Calculated properties

Compound & Symmetry & Case & Functional & Lowest optical phonon frequency at Γ (imaginary shown as negative) [cm⁻¹] \\
\hline
In2TeS & R-3m & - & PET-OMat-S (machine-learned potential) & 15.62 \\
CuAu-ordered AlGaN$_2$ & - & +2% (001) biaxial strain, out-of-plane dimension fixed & r2SCAN+D3(BJ) & 263.8 \\